Simulation summary

## Na2LiTaS4 in P-42m
GGA-PBEsol results
elastic stiffness coefficient c33: 25.59 GPa
elastic stiffness coefficient c44: 2.17 GPa
ν (Hill average): 0.299
polycrystalline P-wave velocity: 2.728 km s⁻¹
speed of sound (shear waves, polycrystal): 1.460 km s⁻¹
elastic-constant Debye temperature TD: 147.6 K

## AgAl2AsSe2 in I-4m2
optB88-vdW results
elastic stiffness coefficient c33: 83.60 GPa
elastic stiffness coefficient c44: 19.42 GPa
ν (Hill average): 0.339
polycrystalline P-wave velocity: 4.384 km s⁻¹
speed of sound (shear waves, polycrystal): 2.165 km s⁻¹
elastic-constant Debye temperature TD: 247.8 K

## ScTiO in P4/nmm
GGA-PBEsol results
elastic stiffness coefficient c33: 230.7 GPa
elastic stiffness coefficient c44: 102.5 GPa
direction-averaged Drude plasma frequency: 3.857 eV
in-plane Drude plasma frequency: 4.096 eV
c-axis Drude plasma frequency: 3.327 eV
(ρλ)_avg over directions: 12.22 10⁻¹⁶ Ω m²

## Rb₂Na₂SeTe in P4mm
GGA-PBEsol results
elastic stiffness coefficient c33: 29.80 GPa
elastic stiffness coefficient c44: 9.09 GPa
ν (Hill average): 0.275
polycrystalline P-wave velocity: 3.045 km s⁻¹
speed of sound (shear waves, polycrystal): 1.696 km s⁻¹
elastic-constant Debye temperature TD: 174.7 K

## SrCu₂Se₂ in I4/mmm
GGA-PBEsol results
elastic stiffness coefficient c33: 118.1 GPa
elastic stiffness coefficient c44: 14.67 GPa
ν (Hill average): 0.349
polycrystalline P-wave velocity: 4.000 km s⁻¹
speed of sound (shear waves, polycrystal): 1.925 km s⁻¹
elastic-constant Debye temperature TD: 239.6 K

## ZnPb₂Se₃ in P3̄m1
GGA-PBEsol results
elastic stiffness coefficient c33: 91.81 GPa
elastic stiffness coefficient c44: 26.88 GPa
ν (Hill average): 0.382
polycrystalline P-wave velocity: 3.190 km s⁻¹
speed of sound (shear waves, polycrystal): 1.396 km s⁻¹
elastic-constant Debye temperature TD: 161.1 K

## AuSbAs in P3m1
GGA-PBEsol results
elastic stiffness coefficient c33: 125.1 GPa
elastic stiffness coefficient c44: 64.11 GPa
ν (Hill average): 0.344
polycrystalline P-wave velocity: 3.714 km s⁻¹
speed of sound (shear waves, polycrystal): 1.812 km s⁻¹
elastic-constant Debye temperature TD: 218.0 K

## K₃O₄Cl in I4/mmm
GGA-PBEsol results
elastic stiffness coefficient c33: 59.05 GPa
elastic stiffness coefficient c44: 3.67 GPa
ν (Hill average): 0.318
polycrystalline P-wave velocity: 3.953 km s⁻¹
speed of sound (shear waves, polycrystal): 2.044 km s⁻¹
elastic-constant Debye temperature TD: 249.2 K

## TiNbNi₂Zn₂ in P3̄m1
GGA-PBEsol results
elastic stiffness coefficient c33: 318.9 GPa
elastic stiffness coefficient c44: 55.57 GPa
ν (Hill average): 0.302
polycrystalline P-wave velocity: 5.809 km s⁻¹
speed of sound (shear waves, polycrystal): 3.094 km s⁻¹
elastic-constant Debye temperature TD: 436.2 K

## Y₃RhAl₃Sn₂ in P6̄2m
HSE results
elastic stiffness coefficient c33: 172.0 GPa
elastic stiffness coefficient c44: 86.83 GPa
ν (Hill average): 0.214
polycrystalline P-wave velocity: 5.358 km s⁻¹
speed of sound (shear waves, polycrystal): 3.233 km s⁻¹
elastic-constant Debye temperature TD: 381.9 K

## TaCuGe in P4/nmm
GGA-PBEsol results
elastic stiffness coefficient c33: 288.3 GPa
elastic stiffness coefficient c44: 67.27 GPa
direction-averaged Drude plasma frequency: 2.622 eV
in-plane Drude plasma frequency: 2.555 eV
c-axis Drude plasma frequency: 2.750 eV
(ρλ)_avg over directions: 31.45 10⁻¹⁶ Ω m²

## Sn₂CuIn in P4/mmm
GGA-PBEsol results
elastic stiffness coefficient c33: 63.48 GPa
elastic stiffness coefficient c44: 11.62 GPa
direction-averaged Drude plasma frequency: 9.110 eV
in-plane Drude plasma frequency: 9.165 eV
c-axis Drude plasma frequency: 8.999 eV
(ρλ)_avg over directions: 7.969 10⁻¹⁶ Ω m²